crystal  system  functional  remark  ionization potential [eV]
BiSbSe3  sheet, +1.2% biaxial strain in its plane  r²SCAN  doubtful  6.01
SnBi2CdS6  two-dimensional structure  PBEsol  doubtful  6.33
Sb2Se2Te  two-dimensional structure  PBE  doubtful  5.02
GaBi3Se3Te3  two-dimensional structure  LDA  -  5.71
CuCl2  sheet, +3% uniaxial strain in its plane, at right angles to a shortest lattice vector  PBE  doubtful  6.59
WSSe  two-dimensional structure, +0.8% in-plane biaxial strain  LAK  doubtful  5.17
BiSb5Se9  two-dimensional structure, +1.6% in-plane uniaxial strain perpendicular to the shortest lattice vector  PBEsol  doubtful: the k-points may have missed a band edge, or a crossing of bands  5.49
SnZrS4  sheet  revPBE  -  6.46
GeBiInS4  sheet  HSEsol  doubtful  6.49
CdZnF4  sheet  LAK  -  9.17
In2SeS  two-dimensional structure, uniaxial Δa/a_0 = +4.8%, with a the shortest lattice vector  HSE06@PBE  doubtful  6.52
Pt2SSe2Te  two-dimensional structure  PBE  doubtful  5.04
MoO3  two-dimensional structure  PBE  -  8.49
CrOCl  two-dimensional structure  PBEsol  -  5.52
HfS2  two-dimensional structure  PBEsol  -  6.43
Mo2SSe3  two-dimensional structure, +2.25% in-plane biaxial strain  LDA  doubtful  5.39